When the reaction O-H* + hexyne → O-(hexyne·H)* (with one of the surface's O pulled off it and onto the C; hexyne = 3-hexyne) on Cu2O(100) with 5.6 bridging OH per nm² (a model of copper's native oxide) (1.43 nm² cell, gas at 10 Pa) is calculated with transition-state theory on rev-vdW-DF2//r²SCAN+rVV10 (remark: this method missed its lab check on sticking probabilities; a lower path may exist), the E_a(from adsorbed state, 250 °C) in the Arrhenius rate law is 1.28 eV, the log10[k(250 °C)/s⁻¹] for the adsorbed precursor state reacting is -1.0, the log k_b (base 10, backward reaction, s⁻¹) at 250 °C is -5.7 and the base-10 logarithm of the reactive sticking coefficient, 250 °C is -12.7.

When the reaction [C9H21NO3Si]H* + Hf(NMe2)4 → [C9H21NO3Si]Hf(NMe2)3* + HNMe2 (Hf(NMe2)4 = tetrakis(dimethylamido)hafnium) at a full inhibitor layer of (3-aminopropyl)triethoxysilane (bound by APTES → SiC9H22NO3* + H*; 1.7 per nm²) on a-Si3N4 slab terminated by NH2 (4.3 nm⁻²) and NH (4.3 nm⁻²) (A = 1.16 nm², P = 10 Pa) is calculated with transition-state theory on rev-vdW-DF2//r²SCAN+rVV10 (remark: not checked against measurements; an unconfirmed saddle; its edge-sharing tetrahedra may be unusually reactive; one patch of a glass that a learned potential made; the reference layer relaxed to a lower form; the separated products may be too high; the slab has a lower form; with estimated vibrations), the lg(r_net / s⁻¹) per site, competing pathways excluded, T = 150 °C is -9.8, the lg(r_net / s⁻¹) per site, competing pathways excluded, T = 250 °C is -9.4 and the lg(r_net / s⁻¹) per site, competing pathways excluded, T = 350 °C is -9.1.

When the reaction O-H* + MoF6 → O-MoF5* + HF at a full inhibitor layer of bis(dimethylamino)dimethylsilane (bound by SiMe2(NMe2)2 + H* → SiC4H12N* + C2H7N; 1.8 per nm²) on amorphous Al2O3 with 7.2 OH/nm² (1.11 nm² surface unit cell) is calculated with HSE06-D3(BJ)//r²SCAN+rVV10 (remark: not checked against measurements; its electronic state is in doubt; one patch of a glass that a learned potential made; the slab has a lower form; the top may be a constrained point on the way into the layer), the ΔE‡ shift of the TS level by the inhibitor (inhibited − uninhibited, best site on each) is 0.70 eV.

When the reaction O-H* + ZrCl4 → O-ZrCl3* + HCl at a full inhibitor layer of butanethiol (bound by BuSH + OH* → C4H9S* + H2O; 3.3 per nm²), less one molecule per cell, on amorphous HfO2 with 6.7 OH per nm² (1.19 nm² cell) is calculated with r²SCAN+rVV10 (remark: an unconfirmed saddle; one patch of a glass that a learned potential made), the reacting H···Cl separation at the transition state is 1.46 angstrom, the reacting Zr···O separation at the transition state is 1.94 angstrom, the reacting O···H separation at the transition state is 1.32 angstrom and the reacting Zr···Cl separation at the transition state is 3.24 angstrom.

We ran optB88-vdW//r²SCAN+rVV10 on the reaction O-H* + MoOCl4 → O-MoOCl3* + HCl on Si0.5Ge0.5(100) carrying OH on the Si and H on the Ge of each dimer, alternately on either side of the row (1.22 nm² surface unit cell) (remark: not checked against measurements; one random arrangement of the alloy) and found that its reaction energy from the separated reactants to the adsorbed products is -1.15 eV, its ΔE, separated reactants → separated products is -0.95 eV and its E_des of the gaseous product is 0.20 eV.

We ran transition-state theory on HSE06-D3(BJ)//r²SCAN+rVV10 on the reaction O-H* + Ir(MeCp)(chd) → O-Ir(chd)* + MeCpH (Ir(MeCp)(chd) = (1,3-cyclohexadiene)(methylcyclopentadienyl)iridium) on methylated amorphous SiO2 (a model of SiOCH), with 2.8 Si-CH3 and 1.4 OH per nm² (1.45 nm² cell, gas at 10 Pa) (remark: r2SCAN+rVV10 missed its lab check on sticking probabilities; one patch of a glass that a learned potential made; the slab may have a lower form) and found that its E_a(from adsorbed state, 250 °C) in the Arrhenius rate law is 1.59 eV, its log10[k(250 °C)/s⁻¹] for the adsorbed precursor state reacting is -2.6, its log k_b (base 10, backward reaction, s⁻¹) at 250 °C is 7.6 and its base-10 logarithm of the reactive sticking coefficient, 250 °C is -13.7.

When the reaction O-H* + CoCp2 → O-Co(C5H5)* + CpH (CoCp2 = bis(cyclopentadienyl)cobalt) on Ru(0001) surface covered by disordered RuO2 with 3.8 OH/nm² (Ru native-oxide model) (1.57 nm² surface unit cell) is calculated with rev-vdW-DF2//r²SCAN+rVV10 (remark: not checked against measurements; its electronic state is in doubt; one patch of a glass that a learned potential made), the reaction energy from the separated reactants to the adsorbed products is -0.37 eV, the ΔE, separated reactants → separated products is 0.99 eV, the ΔE_rxn (separated reactants → separated products, surface annealed) is -0.04 eV and the E_des of the gaseous product is 1.35 eV.

We ran transition-state theory on rev-vdW-DF2//r²SCAN+rVV10 on the reaction Ru(EtCp)2 → Ru(EtCp)* + EtCp* (Ru(EtCp)2 = bis(ethylcyclopentadienyl)ruthenium) on hydroxylated wurtzite ZnO(0001) (5.6 bridging OH/nm²) (A = 1.08 nm², P = 10 Pa) (remark: this method missed its lab check on sticking probabilities; crowded by its periodic images; the polar slab has an unscreened field; the product can fall back, so it assumes a further step that takes 1 s; the saddle covers only part of the step) and found that its lg(r_net / s⁻¹) per site, competing pathways excluded, T = 150 °C is -10.3, its lg(r_net / s⁻¹) per site, competing pathways excluded, T = 250 °C is -9.7, its lg(r_net / s⁻¹) per site, competing pathways excluded, T = 350 °C is -10.3 and its lg(r_net / s⁻¹) per site, competing pathways excluded, T = 450 °C is -10.7.

When the reaction [C8H17S]* + Mo(CO)6 → [C8H17S]Mo(CO)5* + CO at a full inhibitor layer of 1-octanethiol (bound by OctSH → C8H17S* + ½ H2; 5.6 per nm²), less one molecule per cell, on clean TiN(100) (1.78 nm² surface unit cell) is calculated with optB88-vdW//r²SCAN+rVV10 (remark: not checked against measurements; from a constrained structure, not a true saddle; its electronic state is in doubt; the reference layer relaxed to a lower form), the energy barrier with respect to the adsorbed state is 3.36 eV.

We ran optB88-vdW//r²SCAN+rVV10 on the reaction MoCl5 → MoCl5* (between the inhibitors) at a full inhibitor layer of aniline (bound by aniline → C6H6N* + ½ H2; 3.7 per nm²) on bare (110) face of copper (1.08 nm² surface unit cell) (remark: not checked against measurements; the adsorbed precursor is ionized, so this holds only at about one per cell; the top may be a constrained point on the way into the layer) and found that its energy barrier with respect to the adsorbed state is 0.38 eV.

When MoCl5 adsorbed on a full inhibitor layer of FC6H4NH2 (bound by FC6H4NH2 → C6H5NF* + ½ H2; 2.6 per nm²) on bare (110) face of molybdenum (A = 1.54 nm², P = 10 Pa) is calculated with transition-state theory on optB88-vdW//r²SCAN+rVV10 (remark: not checked against measurements; the adsorbed precursor is ionized, so this holds only at about one per cell; with estimated vibrations), the log10(equilibrium coverage) of the molecularly adsorbed species at 400 °C, as a fraction of sites and with reactions neglected is -0.8.

When the reaction [C6H5N]H* + MoO2Cl2 → [C6H5N]MoO2Cl* + HCl at a full inhibitor layer of aniline (bound by aniline → C6H6N* + ½ H2; 3.9 per nm²) on bare cubic TaN(100), distorted (1.54 nm² cell) is calculated with optB88-vdW//r²SCAN+rVV10 (remark: not checked against measurements; its electronic state is in doubt; the ideal slab's distortion is peculiar to this cell), the reaction energy from the separated reactants to the adsorbed products is -0.49 eV and the ΔE, separated reactants → separated products is -0.31 eV.

When the reaction [C2H5O]* + Ru(EtCp)2 → EtCp* + [C2H5O]Ru(EtCp) (Ru(EtCp)2 = bis(ethylcyclopentadienyl)ruthenium) at a full inhibitor layer of ethanol (bound by EtOH + OH* → C2H5O* + H2O; 3.4 per nm²), less one molecule per cell, on amorphous MoO3 slab with a surface OH density of 4.1 per nm², modeling the native oxide on molybdenum (1.46 nm² surface unit cell) is calculated with r²SCAN+rVV10 (remark: not checked against measurements; one patch of a glass that a learned potential made), the ΔE, separated reactants → separated products is 2.30 eV.

We ran rev-vdW-DF2//r²SCAN+rVV10 on the reaction [C4H9S]* + Ru(EtCp)2 → EtCp* + [C4H9S]Ru(EtCp) (Ru(EtCp)2 = bis(ethylcyclopentadienyl)ruthenium) at a full inhibitor layer of butanethiol (bound by BuSH → C4H9S* + ½ H2; 5.7 per nm²) on Ru(0001)-(2×2)-O (0.25 ML, hcp sites) (1.76 nm² surface unit cell) (remark: not checked against measurements; a surface atom is drawn up, over an unknown barrier; from a constrained structure, not a true saddle) and found that its ΔE‡ relative to the separated reactants is 7.74 eV and its energy barrier with respect to the adsorbed state is 8.19 eV.

When the reaction O-H* + RuO4 → O-RuO3(OH)* on hydroxylated rutile SnO2(110), with 4.7 terminal OH and 4.7 bridging OH per nm² (A = 1.29 nm², P = 10 Pa) is calculated with transition-state theory on optB88-vdW//r²SCAN+rVV10 (remark: r2SCAN+rVV10 missed its lab check on sticking probabilities; sensitive to the slab's thickness), the E_a(from adsorbed state, 250 °C) in the Arrhenius rate law is 1.04 eV, the log10[k(250 °C)/s⁻¹] for the adsorbed precursor state reacting is 0.9 and the log10 of forward reaction events per site per second at 250 °C, disregarding the reverse reaction is -6.5.

When the reaction Ru(tmm)(CO)3 → Ru(tmm)(CO)2* + CO (Ru(tmm)(CO)3 = tricarbonyl(trimethylenemethane)ruthenium) at a full inhibitor layer of butanethiol (bound by BuSH + NH2* → C4H9S* + NH3; 3.4 per nm²) on Si(100)-(2×1), with one NH2 and one H on each dimer, and every NH2 on the same side of the row (1.18 nm² cell) is calculated with r²SCAN+rVV10 (remark: not checked against measurements; a higher saddle may lie on the way), the ΔE‡ relative to the separated reactants is 2.00 eV, the energy barrier with respect to the adsorbed state is 2.47 eV and the ΔE‡ shift of the TS level by the inhibitor (inhibited − uninhibited, best site on each) is 0.79 eV.

When the reaction [C5H15N2Si]* + Hf(NMe2)4 → NMe2* + [C5H15N2Si]Hf(NMe2)3* (Hf(NMe2)4 = tetrakis(dimethylamido)hafnium) at a full inhibitor layer of tris(dimethylamino)(methyl)silane (bound by SiMe(NMe2)3 → SiC5H15N2* + C2H6N*; 1.3 per nm²) on bare (110) face of tungsten (A = 1.48 nm², P = 10 Pa) is calculated with transition-state theory on rev-vdW-DF2//r²SCAN+rVV10 (remark: not checked against measurements; from a constrained structure, not a true saddle; with estimated vibrations), the log10[k(250 °C)/s⁻¹] for the adsorbed precursor state reacting is -27.4.

When the reaction C4H9S* → C4H8 + SH* at a full inhibitor layer of butanethiol (bound by BuSH → C4H9S* + H*; 4.4 per nm²) on bare Pnma-NiSi(010) (b < a, c) (1.13 nm² surface unit cell) is calculated with transition-state theory on r²SCAN+rVV10 (remark: this method missed its lab check on layers' densities and losses; the slab has a lower form; with estimated vibrations), the log10(k_des/s⁻¹) of the gaseous product at 250 °C is 11.7.

When bis(ethylcyclopentadienyl)ruthenium adsorbed on a full inhibitor layer of aniline (bound by aniline → aniline*; 1.3 per nm²) on bare (111) face of iridium (A = 1.59 nm², P = 10 Pa) is calculated with transition-state theory on r²SCAN+rVV10 (remark: not checked against measurements; with estimated vibrations), the log10(equilibrium coverage) of the molecularly adsorbed species at 250 °C, as a fraction of sites and with reactions neglected is -1.9.

We ran r²SCAN+rVV10 on the reaction O-H* + RuO4 → O-RuO3(OH)* on amorphous InGaZnO4 with 6.9 OH/nm² (1.16 nm² surface unit cell) (remark: one patch of a glass that a learned potential made; the slab has a lower form) and found that its net Bader charge of the reacting H atom at the TS is 0.63 e and its net Bader charge of the reacting Ru atom at the TS is 2.38 e.

We ran transition-state theory on optB88-vdW//r²SCAN+rVV10 (no better than guessing on published processes) on the initial uptake of tris(acetylacetonato)ruthenium with no inhibitor on bare Ru(0001) vs. amorphous Si3N4, NH2 and NH densities 4.3 and 4.3 nm⁻² (p_precursor = 10 Pa) (remark: r2SCAN+rVV10 missed its lab check on sticking probabilities; first steps on ideal surfaces, not a film's selectivity; one patch of a glass that a learned potential made; the slab has a lower form; this approach missed its lab check on selectivity; uptake on Ru(0001) may be too high) and found that its log10 of the uptake selectivity for Ru(0001) over Si3N4 (ratio of rates) at 150 °C is 10.5, its log10 of the uptake selectivity for Ru(0001) over Si3N4 (ratio of rates) at 250 °C is 10.0 and its log10 of the uptake selectivity for Ru(0001) over Si3N4 (ratio of rates) at 350 °C is 9.6.

When the reaction Ru(dmbd)(CO)3 → Ru(dmbd)(CO)2* + CO (Ru(dmbd)(CO)3 = tricarbonyl(2,3-dimethylbutadiene)ruthenium) on OH-terminated hexagonal La2O3(0001) at a coverage of 10.0 OH nm⁻² (A = 1.20 nm², P = 10 Pa) is calculated with transition-state theory on ωB97M-V//r²SCAN+rVV10 (remark: r2SCAN+rVV10 missed its lab check on sticking probabilities; a lower path may exist; the slab has a lower form; the surface has many forms, and lower ones may exist), the lg(r_net / s⁻¹) per site, competing pathways excluded, T = 150 °C is -10.8, the lg(r_net / s⁻¹) per site, competing pathways excluded, T = 250 °C is -9.0, the lg(r_net / s⁻¹) per site, competing pathways excluded, T = 350 °C is -7.8 and the lg(r_net / s⁻¹) per site, competing pathways excluded, T = 450 °C is -6.9.

We ran RPBE//r²SCAN+rVV10 on the reaction RuO4 → RuO2* + O* + O* on clean TiC(100) (1.21 nm² surface unit cell) (remark: not checked against measurements; the path was followed in a higher electronic state) and found that its reaction energy from the separated reactants to the adsorbed products is -3.31 eV.

We ran transition-state theory on optB88-vdW//r²SCAN+rVV10 on the reaction Ru(EtCp)2 → C14H17Ru* + H* (by C-H scission; Ru(EtCp)2 = bis(ethylcyclopentadienyl)ruthenium) on clean NiAl(110) (A = 0.92 nm², P = 10 Pa) (remark: r2SCAN+rVV10 missed its lab check on sticking probabilities; crowded by its periodic images) and found that its E_a(from adsorbed state, 250 °C) in the Arrhenius rate law is 0.90 eV, its log10[k(250 °C)/s⁻¹] for the adsorbed precursor state reacting is 4.0, its log k_b (base 10, backward reaction, s⁻¹) at 250 °C is 10.0 and its base-10 logarithm of the reactive sticking coefficient, 250 °C is -3.2.